Compound, Symmetry, System, Theory, Remark, Result
SrVO2(SeO3)F, "Pbca, no. 61", Mo dopant on a vanadium site (Mo_V), r2SCAN with HSE06 band edges, -, emission FWHM at 300 K for hole capture in charge state 0 0.70 eV
Ba2NiRhO6, Fm-3m, "(111) surface, ending in half a plane of Ni over BaO3", r2SCAN+U, -, calculated band gap at the surface 0.37 eV
C15 LaIr2(100) slab, -, terminated by half a layer of La over 2 Ir, r²SCAN, -, surface energy per unit area 1.77 J m-2
Ag5(PO4)Te(101) slab, "P4/nmm, no. 129", "terminated by 2 O over O, from the bulk band edges", HSE, -, ionization energy 5.79 eV
Hf7ZrO16(100) slab, "P-1, no. 2", "terminated by 2 O over 2 O and HfZrO2, from the bulk band edges", r²SCAN, -, ionization energy 6.27 eV
CsSm(CO3)2, "C2/c, no. 15", "Sm interstitial (Sm_i), at the chemical potential limit most favorable to the defect", r2SCAN with HSE06 band edges, further charges may be stable, ΔE_f(q = +3) with the Fermi energy at the VBM -4.11 eV; ΔE_f(q = +2) with the Fermi energy at the VBM -0.62 eV; ΔE_f(q = +1) with the Fermi energy at the VBM 2.83 eV
elpasolite Rb2NaYF6(110) slab, -, terminated by half a layer of F over Rb2NaYF2, r²SCAN, -, filled surface-state level above E_v 0.66 eV; energy separation of unfilled surface states below the conduction-band bottom 0.26 eV; average surface stress (f_xx + f_yy)/2 (positive in tension) -0.3 N/m
Hf0.5Ti0.5B2, "P6/mmm, no. 191", random solid solution, r²SCAN, -, alloy mixing energy E_mix 25.3 meV/atom; interaction parameter Ω 0.304 eV per shared site; volumetric mass density 8.07 g/cc; relative volume of mixing ΔV_mix/V_Vegard 0.7 %